r²SCAN+rVV10 on rev-vdW-DF2 geometries gives an ordered monolayer of the aminosilane C12H29NSi (O-H* + R-SiMe2(NMe2) → O-SiMe2R* + HNMe2, R = octyl) on silanol-terminated alpha-quartz SiO$_2$(0001) (9.7 OH nm⁻², all geminal) (remark: not checked against measurements; a small difference, which magnifies errors) a reaction energy per added molecule (on going from 1.95 to 2.44 per nm², negative if favourable) of -0.9 eV and a reaction energy per added molecule (on going from 2.44 to 3.25 per nm², negative if favourable) of 0.0 eV.

r2SCAN gives a Ga atom (with a share of the trapped electrons; neighbours O at 1.89, 1.90 and 1.96 Å; nearest metal Zn at 2.52 Å; 1.57 Å from the defect) at an O vacancy (charge 0; the missing O was bonded to 1 Ga and 2 Zn; nearest metals Ga at 1.6 Å, Zn at 1.7 Å, Zn at 2.4 Å, Zn at 2.8 Å and Zn at 2.8 Å) in amorphous Ga-Zn oxide (Ga:Zn = 1:5) (remark: such values missed their lab check; a learned potential made the glass) a quadrupole coupling C_Q of ⁷¹Ga of -17.5 MHz and a field-gradient asymmetry η of 0.41.

B2GP-PLYP-D3(BJ)//ωB97X-D3(BJ) gives the gas-phase dissociative ionization e⁻ + GaH3(PH3) → GaH2(PH3) + H⁺ + 2 e⁻ (remark: not checked against measurements) a thermochemical threshold energy at 0 K of 16.95 eV.

PBEsol ΔSCF on r²SCAN+rVV10 geometries predicts that an O atom (in CO; bonded to C) of reacted RuCpEt(CO)2 (split into C8H10ORu (on Ru) and CO (on Ru)) on clean Ru(0001) (areal coverage of 0.99 per square nanometer) (remark: not checked against measurements; other products may be lower) has a core-level O 1s binding-energy shift (relative to O bonded to C in gaseous RuCpEt(CO)2, after adding the adsorbate-free surface's work function) of -3.30 eV.

r2SCAN gives an ordered alloy with Ga on 1 of 4 In sites in InP in F-43m (neutral In3GaP4 cell of symmetry P-43m, in tension along [111], other stresses relaxed) a distance between the Ga-P neighbours that the load stretches most (at 0% tensile strain) of 2.397 Å, a distance between the Ga-P neighbours that the load stretches most (at 1% tensile strain) of 2.412 Å, a distance between the Ga-P neighbours that the load stretches most (at 2.5% tensile strain) of 2.436 Å, a distance between the Ga-P neighbours that the load stretches most (at 5% tensile strain) of 2.483 Å, a distance between the Ga-P neighbours that the load stretches most (at 7.5% tensile strain) of 2.539 Å and a distance between the Ga-P neighbours that the load stretches most (at 10% tensile strain) of 2.606 Å.

HSE06 on r²SCAN+rVV10 geometries gives the polar Pca2₁ phase of HfO$_2$ with 6.25 cat.% La and 6.25 cat.% Ta (zero pressure, single Hf$_{28}$La$_2$Ta$_2$O$_{64}$ SQS realization, uniform (no nucleation or domain walls) switching via Pbcm with through-plane O displacement past the cations) (remark: not checked against measurements) a switching barrier of 178.9 meV per formula unit.

r2SCAN predicts that a Ga atom (bonded to 4 O at 1.82 to 1.87 Å) (the highest in coupling of 3 such) in underdense amorphous InGaZnO$_4$ of density 5.24 g/cm³ (no defects, quench #4) (remark: such values missed their lab check; a learned potential made the glass) has a quadrupole coupling C_Q of ⁷¹Ga of 25.5 MHz and a field-gradient asymmetry η of 0.22.

a collision-limit estimate on r²SCAN-D4//PBE0-D3(BJ) gives the gas-phase reaction GeH3(NH2) → GeH3 + NH2 (remark: not checked against measurements) a log10 of an upper bound on the high-pressure rate constant in s⁻¹ (200 °C) of -18.3, a log10 of an upper bound on the high-pressure rate constant in s⁻¹ (300 °C) of -12.0 and a log10 of an upper bound on the high-pressure rate constant in s⁻¹ (400 °C) of -7.6.